DFT results

formula	system	functional	remark	reaction enthalpy at 298 K [eV]
reaction Mo((CH3)3CN)2(N(CH3)2)2(g) + 6 O2(g) → Mo(s) + 12 CO(g) + 15 H2(g) + 2 N2(g)	-	ωB97M(2) with measured sublimation enthalpies	the same calculation in ωB97M-V missed its lab check	-11.74
the reaction Ru(C2H5)Cp(CO)2(g) + 19/2 O2(g) → Ru(s) + 7 CO2(g) + 2 CO(g) + 5 H2O(g)	-	ωB97M(2) with measured sublimation enthalpies	the same calculation in ωB97M-V missed its lab check	-39.98
reaction IrH(CO)4(g) → Ir(s) + 4 CO(g) + 1/2 H2(g)	-	ωB97M-V with measured sublimation enthalpies	this method missed its lab check	1.50
reaction Rh(cod)Cp(g) + 69/4 O2(g) → Rh(s) + 13 CO2(g) + 17/2 H2O(g)	cod: 1,5-cyclooctadiene	ωB97M(2) with measured sublimation enthalpies	the same calculation in ωB97M-V missed its lab check	-74.83